Formula	Symmetry	Case	Functional	Remark	Result
Co<sub>3</sub>PdZr<sub>2</sub>Si<sub>4</sub>	C222, #21	-	DFT (PBEsol)	-	volume per atom 13.7 Å³ per atom
PtIn2	Fm-3m	Ta substituting for In, 1 in 16	r2SCAN+SOC	-	density of states N(E) averaged over approximately E<sub>F</sub> ± 0.4 eV 0.453 states/eV per atom
Co<sub>4</sub>InS<sub>8</sub>	F-43m, #216	(001)-oriented surface, 14.4 Å thick	DFT (PBEsol)	-	E<sub>surf</sub> 0.34 J/m²
MnFeCo<sub>2</sub>	I-4m2, #119	nickel atom occupying a cobalt lattice site (site 2 of 2), with 6.25% nickel	DFT (PBEsol)	doubtful	density of states N(E) averaged over approximately E<sub>F</sub> ± 0.4 eV 1.186 states/eV per atom; spin polarisation of the electronic states near the Fermi level -22.81 %; total magnetic moment per cell 11.39 μ_B; maximum local spin moment 2.305 μ_B
ScFe<sub>4</sub>As<sub>2</sub>	P4<sub>2</sub>/mnm, #136	(100)-oriented surface, 6.9 Å thick	MGGAC	doubtful	WF 4.82 eV
ScAgZnAl	F-43m	Sn substituting for Al, 1 in 8	r2SCAN meta-GGA	-	ΔE<sub>sub</sub> 0.63 eV
Ga<sub>3</sub>PAsSb	P3m1, #156	selenium atom occupying a phosphorus lattice site (site 1 of 2), 1 of 8 replaced	HSE06 hybrid DFT	doubtful	ΔE<sub>sub</sub> 0.45 eV
Zr6B2CS3	P-1	Br substituting for S (site 1 of 2), 1 in 9	OFR2	-	density of states N(E) averaged over approximately E<sub>F</sub> ± 0.4 eV 0.340 states/eV per atom
LaRhP	I4<sub>1</sub>md, #109	(110)-oriented surface, 7.2 Å thick	r2SCAN meta-GGA	-	average nearest-neighbor distance 2.536 angstrom; film thickness (nucleus to nucleus) 5.723 angstrom; shortest interatomic distance d<sub>min</sub> 2.274 angstrom
Ba<sub>2</sub>CoB<sub>2</sub>O<sub>6</sub>	C2/m, #12	(100)-oriented surface, 12.5 Å thick	r2SCAN meta-GGA	not the ground state	calculated band gap 1.43 eV
BaPd<sub>5</sub>	P6/mmm, #191	-	HSE06 hybrid DFT	-	density of states N(E) averaged over approximately E<sub>F</sub> ± 0.4 eV 0.629 states/eV per atom
MgGaAlSe2S2	C2	-	DFT (PBEsol)	-	conduction-band effective mass 0.25 mₑ
rock-salt cerium monoxide	-	(001)-oriented surface, 7.4 Å thick	HSE03	-	WF 2.13 eV
Ni<sub>4</sub>ZnO<sub>8</sub>	R-3m, #166	iridium atom occupying a nickel lattice site (site 1 of 2), 1 of 8 replaced	r2SCAN meta-GGA	not the ground state; doubtful	total magnetic moment per cell 2.985 μ_B; maximum local spin moment 1.675 μ_B
Sr3InAlSi2	Imm2	-	HSE12	-	calculated band gap 0.00 eV
ScCuIn	P63/mmc	Hf substituting for Sc, 1 in 12	DFT-LDA	doubtful: it includes the strain energy of another functional's geometry	ΔE<sub>sub</sub> 0.48 eV
chalcopyrite AgGaSe2	I-42d	P substituting for Se, 1 in 16	r2SCAN meta-GGA	-	total magnetic moment per cell 0.999 μ_B; maximum local spin moment 0.262 μ_B
LaRu	P6<sub>3</sub>/mmc, #194	neutral carbon at an interstitial site, 32-atom host supercell, chemical potentials taken from the elemental phases	TM	doubtful: it includes the strain energy of another functional's geometry	E<sub>f</sub> 0.83 eV
Ba<sub>4</sub>Cu<sub>4</sub>Co<sub>2</sub>O<sub>4</sub>Se<sub>3</sub>S	Amm2, #38	-	DFT (PBEsol)	-	ρ 6.720 g/cm^3; average nearest-neighbor distance 2.310 angstrom; a-axis lattice constant 5.534 angstrom; unit-cell parameter b 5.535 angstrom; unit-cell parameter c 20.24 angstrom; mean bond length at the S site for 4-fold coordination 2.337 angstrom
CaP<sub>2</sub>O<sub>4</sub>H<sub>4</sub>	C2/c, #15	neutral hydrogen vacancy defect (site 1 of 2), 66-atom host supercell, chemical potentials taken from the elemental phases	vdW-DF-C09	doubtful: it includes the strain energy of another functional's geometry	E<sub>f</sub> 1.60 eV
Ir2RhAl8	Immm	(001) surface, 17.1 Å film	r2SCAN+SOC	-	calculated band gap 0.00 eV
Mg8AuAl2	Immm	(001) surface, 21.4 Å film	DFT (PBEsol)	-	WF 3.94 eV
AgAl6	I4/mmm	-	DFT-LDA	-	calculated band gap 0.00 eV
MgCd<sub>2</sub>O<sub>3</sub>	Cc, #9	-	HISS	-	calculated minimum direct band gap 2.807 eV